{"formula": "hydroxylated (101) surface of α-cristobalite SiO₂, 4.9 OH nm⁻², all single silanols", "case": "reaction O-Mo(NtBu)2(NMe2)* + H2O + H2O → O-Mo(NtBu)2(OH)* + HNMe2 + H2O (co-reactant's ligand exchange; following O-H* + Mo(NtBu)2(NMe2)2 → O-Mo(NtBu)2(NMe2)* + HNMe2; the grafted Mo is bonded to one O of the surface), 1.63 nm² surface cell", "xc": "r2SCAN+rVV10", "lower bound on the transition state's imaginary frequency [cm-1]": 540}